Calculated properties

## TaRu6Ga5 (space group Cmmm)
DFT-r2SCAN results
Drude plasma frequency: 4.45 eV
rms Fermi velocity ⟨v_F²⟩^(1/2): 3.90 ×10⁵ m/s
resistivity–mean free path product (ρλ): 11.7 ×10⁻¹⁶ Ω m²
smallest intraband plasma frequency: 3.97 eV
maximum plasma energy ħω_p: 4.82 eV
resistivity × MFP along the best axis: 10.6 ×10⁻¹⁶ Ω m²

## Al2Te3 (space group Cc, No. 9)
r2SCAN+rVV10 results
shear elastic modulus: 19.5 GPa
Young's modulus: 48.2 GPa
Poisson's ratio σ: 0.24
density: 4.57 g/cm3
bulk modulus of elasticity: 30.3 GPa
universal anisotropy: 0.92
experiment: Al2Te3 (defect wurtzite): density 4.5 g/cm³

## Pd7Sb2Zn (space group I4/mmm, No. 139)
DFT-r2SCAN results
absorption cross section per particle volume (C_abs/V) for a small sphere immersed in water, 400 to 700 nm: 18 μm²/μm³
absorption cross section per particle volume (C_abs/V) for a small sphere immersed in water, 700 to 1350 nm: 5.0 μm²/μm³

## IrNi (space group P-6m2, No. 187)
DFT-r2SCAN results
density of states at the Fermi energy: 1.16 per eV per atom

## Bi3InO6 (space group R-3, No. 148)
DFT-r2SCAN results
principal EFG component V_zz at the Bi site: 34.9 ×10²¹ V/m²
η_Q(Bi): 1
Bi quadrupolar coupling constant C_Q (absolute value): 357 MHz
frequency of the uppermost Bi NQR line: 54.3 MHz

## Ba2Cl17PZr6 (space group I4/m, No. 87)
r2SCAN+rVV10 shifted to the HSE06 gap results
ordinary refractive index at 589 nm: 2.53
real part of the refractive index for E ∥ c at 589 nm: 2.56

## Mg4Pt2Y (space group P42/mnm, No. 136)
DFT-r2SCAN results
K_0: 72 GPa

## GaZr3 (space group Pm-3n, No. 223)
DFT-r2SCAN results
Bader volume averaged over Zr sites: 19.3 Å3
Bader volume averaged over Ga sites: 25.2 Å3

## Au3C3Nb2Zr4 (space group C2/c, No. 15)
DFT-r2SCAN results
principal EFG component V_zz at the Nb site: 3.38 ×10²¹ V/m²
η_Q(Nb): 0.08
Nb quadrupolar coupling constant C_Q (absolute value): 26.2 MHz
frequency of the uppermost Nb NQR line: 4.36 MHz

## Be2O10P3Rb (space group C2/c, No. 15)
DFT-r2SCAN results
valence-band hole effective mass at an angle of 8° to c: 19 m_0
m_h* along b: 25 m_0

## LaZrF7 (space group P21)
DFT-r2SCAN results
m_h* along b: 7.8 m_0

## GaSr3Zn2 (space group P4/mmm, No. 123)
DFT-r2SCAN results
Zn 3d orbital occupancy per atom: 10
occupied Zn 3d band center relative to the Fermi level: -7.21 eV
Ga 4s orbital occupancy per atom: 1.7
occupied Ga 4s band center relative to the Fermi level: -5.61 eV
Ga 4p orbital occupancy per atom: 2.9
occupied Ga 4p band center relative to the Fermi level: -1.03 eV